Simulation summary

At the r²SCAN level, silicon at the sigma-3 (110) CSL twist boundary of body-centred cubic Mo (solute on the most highly compressed Mo site, 0.84 nm² of boundary per solute atom) (remark: this method missed its lab check) shows a segregation energy from a substitutional site in bulk Mo (negative if bound) of 0.07 eV. According to r²SCAN, Ti at the coincidence interface of Mo(110) with Ti-terminated TiN(111) (Γ = 1/0.98 atoms/nm², 14:13 interface supercell, twisted by 0.8°, TiN lattice strained 0.2% and -2.7%) (remark: not checked against measurements; an idealized interface, with no sites tried inside the TiN) has a segregation energy from a substitutional site in bulk Mo (negative if bound) (most stable site) of 0.16 eV.